Computed values

[r2SCAN+rVV10] As3In4P (P-43m, #215), at 300 K: lattice thermal conductivity = 29 W/(m K), isotopically pure lattice thermal conductivity = 29 W/(m K), lattice thermal conductivity in 100 nm grains = 7.0 W/(m K), lattice thermal diffusivity = 21 mm²/s, isochoric heat capacity = 1.42 MJ/(m³ K), heat capacity weighted anharmonic linewidth percent of frequency = 0.91